First-principles data

Compound & Space group & System & Functional & Electronic DOS in a window of about ±0.2 eV centered on the Fermi energy [states/eV per atom] & Average electron speed at the Fermi level [10⁵ m/s] & E(ε) − E(0) [meV atom⁻¹] & Uniaxial normal stress (compression negative) [GPa] \\
\hline
NbRu3 & I4/mmm & -3.6% uniaxial strain along [001] & MS1 & 1.043 & 4.522 & 15.91 & -9.080 \\